formula	space group	system	theory	remark	result
Ag3Ba4CuMg4	I4mm	-	PET-MAD-S 1.6 (machine-learned potential)	-	V/N 30.8 Å3/atom
C4NbW3	Amm2	-	GGA-PBEsol	-	electronic density of states near the Fermi level (within about 0.2 eV) 0.394 states/eV per atom; isotropic shear modulus μ (Hill approximation) 238.4 GPa; Young's modulus E in the Hill approximation 589.8 GPa; VRH Poisson's ratio 0.237; longitudinal wave speed cL in a polycrystal 7.116 km s⁻¹; polycrystalline transverse sound velocity 4.178 km s⁻¹
Al2La2O2SSe3	Pmc21	-	HSE	-	V/N 19.5 Å3/atom
Li4PRb2Sb	Pmm2	-	QSGW	-	calculated minimum direct energy gap 1.987 eV
Ca2Cl5Rb	Immm	shear strain of +2.4% between the [010] and [100] directions	r²SCAN	without LO-TO splitting	highest optical phonon frequency at Γ 256 cm^-1
Al3As2InSb2	R3m	6 GPa	GGA-PBEsol	without LO-TO splitting	highest optical phonon frequency at Γ 397 cm^-1
AlMoN2Ti2	Imm2	-	MS0	-	electronic density of states near the Fermi level (within about 0.2 eV) 0.626 states/eV per atom
AlF6HgRb	P312	-	SCAN	-	calculated minimum direct energy gap 3.729 eV
GaGeO3	P-31m	-	MVS	-	hole eff. mass (directional harmonic avg.) 0.923 m_e
Ag2Te4W	I-42m	-	SCAN	-	electron effective mass 0.62 m_e
LaLuV2O8	I-4m2	-0.5% biaxial strain in the (001) plane	rMS-RPBEl	-	V/N 14.3 Å3/atom
WRh2	Cmcm	-	r²SCAN	without LO-TO splitting	highest optical phonon frequency at Γ 242 cm^-1
C3GeNb3Sn	Amm2	-	LDA	-	electronic density of states near the Fermi level (within about 0.2 eV) 0.388 states/eV per atom
Ca2PdPt3	R-3m	-	TM	-	electronic density of states near the Fermi level (within about 0.4 eV) 0.581 states/eV per atom
Mg4Se2Te3Zn	I-4m2	-	r2SCAN+rVV10+SOC	-	calculated minimum direct energy gap 1.903 eV
AlBGa2N4	P-42m	shear strain of +1.5% between the [100] and [001] directions	HSE06+BSE	-	BSE refractive index at 589 nm 2.402